DFT results

compound, symmetry, functional, result
CaCoFeF6, P42nm, r2SCAN+U, "electrons per atom (filled shells, Co 3d) 7.1; band centre from the valence band top (filled shells, Co 3d) -3.41 eV; electrons per atom (filled shells, Fe 3d) 6.1; band centre from the valence band top (filled shells, Fe 3d) -3.29 eV; electrons per atom (filled shells, F 2p) 5.8; band centre from the valence band top (filled shells, F 2p) -5.10 eV"
Ba2SiAsP, Pmmn, r2SCAN+rVV10, "electrons per atom (filled shells, Ba 5p) 6.0; band centre from the Fermi level (filled shells, Ba 5p) -13.76 eV; electrons per atom (filled shells, Si 3p) 3.0; electrons per atom (filled shells, As 4s) 1.7; band centre from the Fermi level (filled shells, As 4s) -10.41 eV; electrons per atom (filled shells, As 4p) 4.5"
Ca3Ag2In9, Immm, r2SCAN, "electrons per atom (filled shells, Ag 4d) 9.8; band centre from the Fermi level (filled shells, Ag 4d) -5.37 eV; electrons per atom (filled shells, In 5s) 1.2; band centre from the Fermi level (filled shells, In 5s) -6.04 eV; electrons per atom (filled shells, In 5p) 2.4; band centre from the Fermi level (filled shells, In 5p) -3.03 eV"
La3Cu4Sn4, Immm, r2SCAN, "electrons per atom (filled shells, Sn 5s) 1.4; band centre from the Fermi level (filled shells, Sn 5s) -7.37 eV; electrons per atom (filled shells, Sn 5p) 3.1; band centre from the Fermi level (filled shells, Sn 5p) -2.16 eV"
Zr7As4, C2/m, r2SCAN, "electrons per atom (filled shells, Zr 4d) 3.2; band centre from the Fermi level (filled shells, Zr 4d) -1.92 eV; electrons per atom (filled shells, As 4s) 1.5; band centre from the Fermi level (filled shells, As 4s) -11.68 eV; electrons per atom (filled shells, As 4p) 3.7; band centre from the Fermi level (filled shells, As 4p) -3.83 eV"
Pd3Ag4Au2, C2/m, r2SCAN, "electrons per atom (filled shells, Pd 4d) 9.5; band centre from the Fermi level (filled shells, Pd 4d) -2.07 eV; electrons per atom (filled shells, Ag 4d) 9.9; band centre from the Fermi level (filled shells, Ag 4d) -4.45 eV; electrons per atom (filled shells, Au 5d) 9.8; band centre from the Fermi level (filled shells, Au 5d) -4.16 eV"
Zn6P5, R-3c, r2SCAN, "electrons per atom (filled shells, Zn 3d) 10; band centre from the Fermi level (filled shells, Zn 3d) -6.89 eV; electrons per atom (filled shells, P 3p) 4.4; band centre from the Fermi level (filled shells, P 3p) -2.77 eV"
Cs2Bi2Al2O7, P-3m1, r2SCAN, "electrons per atom (filled shells, Cs 5p) 5.9; band centre from the valence band top (filled shells, Cs 5p) -6.24 eV; electrons per atom (filled shells, Bi 6s) 1.5; band centre from the valence band top (filled shells, Bi 6s) -7.83 eV; electrons per atom (filled shells, Bi 6p) 1.6; band centre from the valence band top (filled shells, Bi 6p) -2.60 eV"
Ca2Ru3RhSi4, P-4m2, r2SCAN, "electrons per atom (filled shells, Ru 4d) 7.7; band centre from the Fermi level (filled shells, Ru 4d) -2.49 eV; electrons per atom (filled shells, Rh 4d) 8.5; band centre from the Fermi level (filled shells, Rh 4d) -3.23 eV; electrons per atom (filled shells, Si 3p) 2.9; band centre from the Fermi level (filled shells, Si 3p) -3.56 eV"
MnPdAs2, Pmn21, r2SCAN, "electrons per atom (filled shells, As 4p) 3.7; band centre from the Fermi level (filled shells, As 4p) -3.75 eV"
ZrCrSi, Pnma, r2SCAN, "electrons per atom (filled shells, Zr 4d) 3.2; band centre from the Fermi level (filled shells, Zr 4d) -2.01 eV; electrons per atom (filled shells, Cr 3d) 5.0; band centre from the Fermi level (filled shells, Cr 3d) -1.93 eV; electrons per atom (filled shells, Si 3p) 3.1; band centre from the Fermi level (filled shells, Si 3p) -2.98 eV"
Y2Sc2Sn2C, I4/mmm, r2SCAN, "electrons per atom (filled shells, Y 4d) 1.9; band centre from the Fermi level (filled shells, Y 4d) -2.48 eV; electrons per atom (filled shells, Sc 3d) 1.8; band centre from the Fermi level (filled shells, Sc 3d) -2.43 eV; electrons per atom (filled shells, Sn 5s) 1.4; band centre from the Fermi level (filled shells, Sn 5s) -7.64 eV"
Ba3LaSn2O9, P-3m1, r2SCAN, "electrons per atom (filled shells, Sn 5s) 0.6; band centre from the Fermi level (filled shells, Sn 5s) -5.89 eV; electrons per atom (filled shells, Sn 5p) 0.9; band centre from the Fermi level (filled shells, Sn 5p) -3.25 eV; electrons per atom (filled shells, O 2p) 5.0; band centre from the Fermi level (filled shells, O 2p) -1.46 eV"
dinickel silicide, Cmcm, r2SCAN, "electrons per atom (filled shells, Ni 3d) 8.9; band centre from the Fermi level (filled shells, Ni 3d) -2.34 eV; electrons per atom (filled shells, Si 3p) 3.0; band centre from the Fermi level (filled shells, Si 3p) -5.14 eV"
Sr2InHfO6, P21/c, r2SCAN, "electrons per atom (filled shells, In 5s) 0.5; band centre from the Fermi level (filled shells, In 5s) -4.82 eV; electrons per atom (filled shells, In 5p) 0.7; band centre from the Fermi level (filled shells, In 5p) -2.90 eV; electrons per atom (filled shells, Hf 5d) 1.8; band centre from the Fermi level (filled shells, Hf 5d) -2.53 eV"
LaCo2Ga3, Cmcm, r2SCAN, "electrons per atom (filled shells, Ga 4s) 1.1; band centre from the Fermi level (filled shells, Ga 4s) -7.12 eV; electrons per atom (filled shells, Ga 4p) 2.3; band centre from the Fermi level (filled shells, Ga 4p) -3.46 eV"
C16H12BrClO2S, P-1, r2SCAN+rVV10, "electrons per atom (filled shells, C 2p) 2.7; band centre from the valence band top (filled shells, C 2p) -4.80 eV; electrons per atom (filled shells, H 1s) 0.7; band centre from the valence band top (filled shells, H 1s) -5.34 eV; electrons per atom (filled shells, O 2p) 4.4; band centre from the valence band top (filled shells, O 2p) -3.98 eV"
Ac(OH)2Cl, P21/m, r2SCAN, "electrons per atom (filled shells, Ac 6d) 1.1; band centre from the valence band top (filled shells, Ac 6d) -2.18 eV; electrons per atom (filled shells, Ac 5f) 0.4; band centre from the valence band top (filled shells, Ac 5f) -1.87 eV; electrons per atom (filled shells, O 2p) 4.9; band centre from the valence band top (filled shells, O 2p) -2.14 eV"
Y5Au2Sb, I4/mcm, r2SCAN, "electrons per atom (filled shells, Y 4d) 2.1; band centre from the Fermi level (filled shells, Y 4d) -1.81 eV; electrons per atom (filled shells, Au 5d) 9.5; band centre from the Fermi level (filled shells, Au 5d) -5.13 eV; electrons per atom (filled shells, Sb 5s) 1.5; band centre from the Fermi level (filled shells, Sb 5s) -9.77 eV"
VRh6Ga5, Cmmm, r2SCAN, "electrons per atom (filled shells, Ga 4p) 2.1; band centre from the Fermi level (filled shells, Ga 4p) -4.69 eV"
Zr6SiTe2, P-62m, r2SCAN, "electrons per atom (filled shells, Zr 4d) 3.3; band centre from the Fermi level (filled shells, Zr 4d) -2.10 eV; electrons per atom (filled shells, Si 3p) 3.0; band centre from the Fermi level (filled shells, Si 3p) -3.26 eV; electrons per atom (filled shells, Te 5s) 1.6; band centre from the Fermi level (filled shells, Te 5s) -13.37 eV"
La4Ga2O9, P21/c, r2SCAN, "electrons per atom (filled shells, La 5d) 1.1; band centre from the valence band top (filled shells, La 5d) -1.70 eV; electrons per atom (filled shells, La 4f) 0.2; band centre from the valence band top (filled shells, La 4f) -0.78 eV; electrons per atom (filled shells, Ga 4s) 0.5; band centre from the valence band top (filled shells, Ga 4s) -4.76 eV"
C8H16N6NiO4, P21/c, r2SCAN+rVV10, "electrons per atom (filled shells, N 2p) 3.8; band centre from the valence band top (filled shells, N 2p) -5.01 eV; electrons per atom (filled shells, H 1s) 0.6; band centre from the valence band top (filled shells, H 1s) -6.66 eV"
Mg2Au, P-62m, r2SCAN, "electrons per atom (filled shells, Au 5d) 9.8; band centre from the Fermi level (filled shells, Au 5d) -5.24 eV"